Calculations on the calcium nickel oxide CaNiO₃ (space group #148) with r2SCAN+U yield a volume per atom of 11 Å³ per atom.

Measurements on Lu2Te3 (orthorhombic, Fddd) find a density of 7.8 g/cm³ (298 K). Calculations on the lutetium telluride Lu₂Te₃ (space group #36) with r2SCAN+rVV10 yield a density ρ of 7.45 g/cm^3, an energy above the convex hull of competing phases of 6 meV per atom and a cohesive energy of 4.88 eV per atom.

With VASP (PBEsol with hybrid band edges), we obtain for BAs (dopant: Be, doping density: 10^18.72/cm³, growth: 900 °C at anion share 0.33) a log10 of the hole concentration in cm⁻³ of 18.72, an acceptor depth of 0.0474 eV and a supersaturation expressed as a chemical potential difference of -0.236 eV.

Calculations on the cesium lutetium telluride CsLuTe₂ (space group #164) with r2SCAN+rVV10 yield a bulk modulus of elasticity of 32 GPa, a modulus of elasticity in shear of 19 GPa and an elastic modulus of 47 GPa.

Calculations on GaAs (dopant: Zn, doping density: 10^17.9/cm³, growth: 750 °C at anion share 1) with VASP (PBEsol with hybrid band edges) (remark: in holes, at the solubility limit) yield a common logarithm of the doping limit per cubic centimetre of 19.73.

Calculations on MoSe2: monolayer MoSe2 with 3 O and 1 H added, and 1 Se removed, structure 0e8b10 with our DFT code (PBEsol) yield an energy change from the start of -4.05 eV.

Calculations on CsBaGaTe3 (space group Cmcm) with HSE06 yield a calculated smallest direct gap of 1.28 eV.

With PBE, we obtain for the Rh-Ga compound Rh₂Ga₃ (space group #164) a magnetization M of 0.0 μB/atom.

With PBE with harmonic transition-state theory and trapping, we obtain for H in Pd with 200 ppm vacancies at 25 °C and +0.6 GPa (remark: positive pressure is hydrostatic tension) a log10 of the permeation coefficient in mol/(m·s·√Pa) of -7.905.

With r2SCAN+rVV10, we obtain for the rubidium barium telluride Rb₂BaTe₂ (space group #164) a magnetization M of 0.0 μB/atom.

Calculations on the nickel indium antimonide Ni₆InSb (space group #225) with r²SCAN yield a formation energy from the elements of -0.1 eV per atom.

With r2SCAN+U, we obtain for the chromium molybdenum oxide CrMoO₆ (space group #44) a magnetization M of 0.0 μB/atom.